According to optB88-vdW//rev-vdW-DF2, the cyclo-C(CC)CHCHCHCHCH adsorption structure on Mo(111) (remark: the same calculation in rev-vdW-DF2 missed its lab check) has a formation energy with CH4(g) and H2(g) as reference states of 6.87 eV.
According to DFT-r2SCAN, shear displacement of 1/3[11-20] across the (0001) slip plane in AlTi2C (P6_3/mmc) (d = 2.28 Å between the atomic planes on either side of the cut) (remark: not checked against measurements) has a γ_usf with in-plane atomic positions held fixed and relaxation along the plane normal of 1517 mJ/m², a fraction of the full slip at which the generalized stacking fault energy peaks, relaxed only along the normal of 0.5 and a theoretical shear strength from the maximum slope of the γ-surface slip path, with relaxation only perpendicular to the slip plane of 15.04 GPa.
According to r2SCAN ΔSCF on r2SCAN+rVV10 geometries, a C atom (in C8H18N2W; bonded to 3 H and C; one of 6 alike) of the adsorbed product of the step O-H* + O-W(NtBu)2(NMe2)* → (O)2W(NtBu)2* + HNMe2 (earlier: W(NtBu)2(NMe2)2 binds at O-H and loses NMe2 as HNMe2) on OH-terminated amorphous SiO2 (4.1 OH nm⁻²) (θ = 0.69 nm⁻²) (remark: not checked against measurements; one small patch, and a learned potential made the glass; the surface is metastable, as it has a lower form; the product may have lower forms) has a core-level C 1s binding-energy shift (relative to C bonded to 3 H and C in gaseous W(NtBu)2(NMe2)2) of -0.05 eV, an initial-state part of the C 1s shift (relative to C bonded to 3 H and C in gaseous W(NtBu)2(NMe2)2) of 0.46 eV and a final-state (screening) part of the C 1s shift (relative to C bonded to 3 H and C in gaseous W(NtBu)2(NMe2)2) of -0.51 eV.
According to DFT-r2SCAN, an O atom (bonded to 1 In and 2 Ga; 3.75 Å from the defect) at an O vacancy (charge +2; the missing O was bonded to 1 In and 2 Ga; nearest metals Ga at 1.7 Å, Ga at 2.1 Å, In at 2.8 Å, Zn at 3.0 Å and Ga at 3.4 Å) in amorphous In-Ga-Zn-O (In:Ga:Zn = 1:4:1) (remark: not checked against measurements; a learned potential made the glass; without the cell's charged background, about 0.2 eV higher per unit of positive charge; with the core hole its sign may differ) has an initial-state O 1s core-level shift (CLS) from the mean O binding energy in the defect-free film of -0.09 eV and a change in the atom's initial-state O 1s binding energy on introducing the defect of -0.08 eV.
At the LAK on r2SCAN geometries level, an O atom (bonded to 2 In, 1 Ga and 1 Zn; 3.89 Å from the defect) at interstitial H (charge -1; as H on metal; nearest metals In at 1.9 Å, In at 2.0 Å, In at 3.6 Å, In at 3.7 Å and In at 3.7 Å) in amorphous InGaZnO4 of low density (5.53 g/cm³) (remark: such values missed their lab check; a learned potential made the glass; usually not the lowest form at this charge) shows a ¹⁷O quadrupolar coupling constant C_Q of -2.12 MHz.
According to PBE0-D3(BJ)//ωB97X-D3(BJ), gaseous SnCl2(OEt) (name: dichloro(ethoxo)tin) (remark: not checked against measurements; the ion is at best metastable) has an adiabatic ionization energy of 8.21 eV.
At the LAK level, C_O in the TaN(001)/m-HfO2(001)/TaN(001) stack (N = 7.5×10¹³ cm⁻², 2.2 Å from the electrode's outermost plane at interface 1, site with 2 Hf and 1 Ta bonds) (remark: one site in one model; not checked against measurements) shows an energy of formation with respect to graphite and isolated O2 molecules, with the Fermi level set by the electrode of 5.11 eV.
According to RPBE//r2SCAN+rVV10, the reaction Cl* + H* → HCl(g) (recombinative desorption) at neighbouring atoms of two dimers in one row (Ge-Cl and Ge-H) on otherwise clean Ge(001)-2×1, with one As atom as the first atom's partner in its dimer (2.56 nm² cell) (remark: not checked against measurements) has an overall reaction energy, products separated of 1.39 eV.
At the DFT-r2SCAN level, an O atom (bonded to 3 In; 3.52 Å from the defect) at interstitial H (charge -1; as H on metal; nearest metals In at 1.9 Å, In at 2.0 Å, In at 2.7 Å, In at 2.9 Å and In at 3.4 Å) in indium zinc oxide (amorphous, 5 In per 1 Zn) (remark: not checked against measurements; a learned potential made the glass; usually not the lowest form at this charge; includes a lasting rearrangement of the glass; without the cell's charged background, about 0.2 eV higher per unit of positive charge; with the core hole its sign may differ) shows an initial-state O 1s core-level shift (CLS) from the mean O binding energy in the defect-free film of -0.35 eV and a change in the atom's initial-state O 1s binding energy on introducing the defect of -0.11 eV.
At the r2SCAN+rVV10 level, the reaction O-H* + SiH3(NiPr2) → O-SiH3* + HNiPr2 (first ligand exchange) on Ge(100)-(2×1), with one OH and one H on each dimer, and every OH on the same side of the row (1.28 nm² cell) (remark: this method missed its lab check on barriers; a higher saddle may lie on the way) shows an activation barrier relative to the adsorbed state of 0.50 eV and a transition-state energy relative to the separated reactants of -0.26 eV.
At the r2SCAN+rVV10 level, the reaction Si-O + HBr → Si-Br + H-O of one molecule with one Si-O bond in phosphosilicate glass (PSG) with P:Si = 1:8 (Si32P4O74 model) (breaking one 1.63 Å bond, chosen for its low saddle-point energy, between an attacked Si with 4 O ligands and a leaving O linking 2 Si at an angle of 126°) (remark: the glass is a bond-switching model; the attacked bond doesn't fully break) shows a ZPE(products) − ZPE(free reactant molecule) − ZPE(empty glass) of 0.14 eV.
At the CCSD(T)//ωB97X-D3(BJ) level, the electron-induced loss of a singly charged hydrogen cation from gas-phase AcOH leaving neutral OAc and 2 free electrons (parent molecule: acetic acid) shows a reaction threshold energy from thermochemistry at 0 K of 18.27 eV.
At the RPBE//rev-vdW-DF2 level, an adlayer of Me-amd on Ni-terminated δ-Ni2Si(100) (axes b < a < c) (1.05 nm² cell, Me-amd: N,N'-dimethylacetamidinate) (remark: not checked against measurements; the surface itself rearranges; a forced packing, past saturation) shows a ΔEf per adsorbate at θ = 4.8 nm⁻² (ref. CH4(g), NH3(g), H2(g)) of 6.89 eV.
According to HSE06 (relaxed in HSE06) + transition-state theory with r2SCAN prefactors, oxygen vacancy in amorphous gallium–zinc oxide (Ga:Zn atomic ratio 1:1) (structure 6, 162 atoms per cell) (remark: a learned potential made the glass; not checked against measurements) has an Ea from an Arrhenius fit of the defect diffusivity over 100–400 °C, charge state +2 of 1.57 eV and a log D0 (base 10, D0 in cm²/s) from the Arrhenius relation D = D0 exp(-Ea/kT), q = +2, 100 to 400 °C of -2.6.
At the harmonic transition-state theory on optB88-vdW//rev-vdW-DF2 level, *H2O + *I → *HI + *OH on the mixed Al/Ir-terminated IrAl(110) surface (remark: the same calculation in rev-vdW-DF2 missed its lab check on barriers; the saddle is mainly another motion than the bond's breaking) shows a 200 °C forward rate constant per site at unit coverages, log10(k/s⁻¹) of 0.4, a 300 °C forward rate constant per site at unit coverages, log10(k/s⁻¹) of 2.5, a 400 °C forward rate constant per site at unit coverages, log10(k/s⁻¹) of 4.0 and a log10 kb (s⁻¹ per site, unit coverages) at 300 °C of 11.8.
At the HISS level, an O vacancy holding two H in amorphous In-Zn oxide (In:Zn = 1:3) (remark: a learned potential made the glass; not checked against measurements; in r2SCAN it would probably ionise first at some sites; a larger cell would probably lower r2SCAN's barrier at most sites) shows a SD across sites of the minimum activation barrier for one-step recombination of two metal-bound H into H2 (charge state 0) of 0.50 eV.
At the DFT (LDA) level, a parallel bilayer of WSe2 in AbA BcB stacking (at -4% biaxial strain, sites lettered from the bottom, anions in capitals) (remark: not checked against measurements) shows a vdW gap d_vdW (atomic plane to atomic plane) of 3.158 angstrom, an electrostatic potential of the top vacuum region relative to the bottom one of -45.5 mV, an interlayer shear mode of rigid layers of 15.3 cm^-1, a LB mode frequency (rigid-layer approximation) of 24.3 cm^-1, an EVB(K) − E_(VB−1)(K) of 54 meV and a mean on-site electrostatic potential of the top layer with respect to that of the bottom layer of -41.4 mV.
At the DD-PBE0 on HSE06 geometries level, the Al vacancy in 2H-AlN (charge 0, spin 3/2, about C3v symmetry, nucleus: N with 3 Al at 1.86 to 1.88 Å, with the most spin, mean of 3 alike) shows a ¹⁴N isotropic hyperfine coupling constant of 10.3 MHz, an axial part b of the ¹⁴N hyperfine interaction (A∥ = a_iso + 2b) of 10.8 MHz, a ¹⁴N quadrupole coupling constant e²qQ/h of 4.70 MHz and a Voronoi atomic spin population ρ of 0.707 electrons.
According to LAK on r2SCAN geometries, an O atom (bonded to 1 In and 3 Zn; 2.43 Å from the defect) at an O vacancy holding one H (charge -1; as H on metal; the missing O was bonded to 2 In and 2 Zn; nearest metals Zn at 1.6 Å, In at 1.9 Å, Zn at 2.3 Å, In at 2.8 Å and Zn at 3.5 Å) in amorphous In-Ga-Zn-O (In:Ga:Zn = 1:1:2) (remark: such values missed their lab check; a learned potential made the glass; metals trap two of the electrons, and in HSE06 such forms are almost never as stable as charge +1) has a ¹⁷O quadrupolar coupling constant C_Q of -1.10 MHz.
At the ωB97M-V//ωB97X-D3(BJ) level, the gas-phase dissociation GeH3(OiPr)⁺ → GeH2(OiPr) + H⁺ (remark: not checked against measurements) shows a dissociation energy D_0 of 7.71 eV.
At the scalar-relativistic PBE0 level, an isolated system of one neutral germanium atom and one neutral arsenic atom (pair energy minus the sum of the isolated-atom energies, lowest state found) (remark: not checked against measurements) shows an E_int at R = 2 Å of -2.527 eV.
According to optB88-vdW//rev-vdW-DF2, the reaction cyclo[CH2CHCHCHCHCH]* → C6H6* + H* on Al-terminated γ-TiAl(110) (remark: the same calculation in rev-vdW-DF2 missed its lab check) has an intrinsic activation energy of the surface step, from the adsorbed reactant of 0.76 eV.
At the ωB97M-V/C-PCM//B3LYP-D4 level, the oxidation of SiH(SiH3)2–GeH3 (SiGe model cluster) at the Si–Ge bond by CH3COOOH(aq) (concerted oxidation with 3 additional explicit waters, etchant concentration 1 mol L⁻¹) (remark: this method missed its lab check; the change with temperature is unreliable; ωB97M-V's barriers for Ge and SiGe are far above those from measured etch rates) shows a base-10 logarithm of the per-bond Eyring rate in s⁻¹ at 80 °C and an etchant concentration of 1 mol L⁻¹ of -9.0.
According to ωB97M-V//ωB97X-D3(BJ), the post-reaction complex of the ligand exchange NbCl5 + AlH(CH3)2 → NbHCl4 + Al(CH3)2Cl in the gas phase (spin singlet) (remark: not checked against measurements) has an enthalpy relative to the separated reactants at 298 K of -151.8 kJ/mol.
At the ωB97X-D3(BJ) level, gaseous TaClBr⁻ (triplet, anion of: bromochlorotantalum) (remark: a ground state's spin is unsure) shows a Ta-Cl internuclear distance of 2.338 angstrom, a Ta-Br internuclear distance of 2.493 angstrom and a Br–Ta–Cl valence angle of 179 °.
At the PBEsol + Boltzmann transport with a constant relaxation time level, NiPdGe (P4/nmm) (r2SCAN structure) (remark: the same calculation in r2SCAN missed its lab check on Hall coefficients for a constant mean free path; the mean Hall coefficient's sign depends on the scattering that is assumed) shows a normal Hall coefficient at 295 K (low field along a, negative for n-type conduction) of 0.041 ×10⁻¹⁰ m³/C, a low-field ordinary Hall coefficient RH at 295 K for B ∥ c of 0.950 ×10⁻¹⁰ m³/C and a direction-averaged ordinary low-field Hall coefficient RH at 295 K (negative for electrons) of 0.344 ×10⁻¹⁰ m³/C.
At the HISS level, N_O in amorphous In-Ga-Zn-O (In:Ga:Zn = 4:1:1) (averaged over sites) (remark: a learned potential made the glass; not checked against measurements, and a related check on crystals missed) shows a trap depth Ec − Et (-/+) of 0.86 eV and a trap level Et − Ev (-/+) of 2.24 eV.
At the ωB97X-D3(BJ) level, the homogeneous gas reaction MoO2Br2 + CH4 → Mo(CH3O)(OH)Br2 (addition route) shows a partial charge on the product's molybdenum atom (Hirshfeld scheme) of 0.70 e and a partial charge on the product's carbon atom (Hirshfeld scheme) of -0.02 e.
At the CCSD(T)//PBE0-D3(BJ) level, the gas-phase reaction [Zn(SH)2]2 → 2 Zn(SH)2 (remark: not checked against measurements) shows a dissociation enthalpy at 298 K of 103.0 kJ/mol.
According to PBEsol on rescaled r2SCAN geometries, an interstitial H atom in MoP (P-6m2) (p(H2) = 1 bar, compound formation neglected) (remark: not checked against measurements) has a log₁₀ solubility of H (H/host atomic ratio) at 100 °C of -9.3, a log₁₀ solubility of H (H/host atomic ratio) at 400 °C of -6.9 and a log₁₀ solubility of H (H/host atomic ratio) at 800 °C of -5.7.
According to DFT-r2SCAN, Pca2₁ ZrO2 with 6.25% Gd on cation sites, compensated by vacancies on 1.56% of O sites ((001)-oriented film at 0% biaxial strain, single Zr30Gd2O63 special quasirandom structure) (remark: not checked against measurements) has a one third of the trace of the static dielectric tensor at fixed strain of 27.1, a static relative permittivity εr along the film normal at constant strain of 31.6, a ⟨ε∞⟩ of 4.95, a static dielectric tensor component ε11 at fixed strain, with 1 along the long axis a of 21.7, an εb at fixed strain (static) of 28.0 and an εc at fixed strain (static, polar axis) of 31.6.
According to transition-state theory on ωB97M-V//PBE0-D3(BJ), the gas-phase reaction BCl2(NiPr2) → BHCl2 + iPrN=CMe2 (remark: not checked against measurements) has a log10 k∞ (s⁻¹) at 200 °C of -9.3, a log10 k∞ (s⁻¹) at 300 °C of -5.3 and a log10 k∞ (s⁻¹) at 400 °C of -2.5.